{"formula": "oxygen vacancy with incorporated nitrogen near the interface of amorphous SiO2 on amorphous InGaZnO4, model 2", "case": "0.5 Å into the amorphous InGaZnO4 from interface 2", "xc": "DFT (r2SCAN)", "remark": "one site in one model; a metastable level in HSE06; the glass itself may hold the carrier; the same calculation in HSE06 missed its lab check", "+1/0 CTL referenced to the VBM of amorphous InGaZnO4 [eV]": 0.75, "0/-1 CTL referenced to the VBM of amorphous InGaZnO4 [eV]": 0.57}
{"formula": "hydrogen interstitial near the heterointerface of an amorphous HfO2 film on amorphous InGaZnO4", "case": "1.7 Å into the amorphous HfO2 from interface 1, bonded to 1 O at charge +1, bonded to 1 O at charge -1", "xc": "TASK", "remark": "one site in one model; one charge is only metastable; the H stays a proton, with its electrons on the stack's own atoms; the same calculation in HSE06 missed its lab check", "+1/-1 CTL referenced to the VBM of amorphous InGaZnO4 [eV]": 2.78}
{"formula": "a Ga vacancy near the interface of amorphous Al2O3 on amorphous InGaZnO4", "case": "0.4 Å into the amorphous InGaZnO4 from interface 1", "xc": "DFT (r2SCAN)", "remark": "one site in one model; one charge is only metastable; the glass itself may hold the carrier; the defect moves or rebonds away from this site; includes a wider rearrangement of the stack; the same calculation in HSE06 missed its lab check", "+3/+2 CTL referenced to the VBM of amorphous InGaZnO4 [eV]": -0.18, "+3/+1 CTL referenced to the VBM of amorphous InGaZnO4 [eV]": -0.28}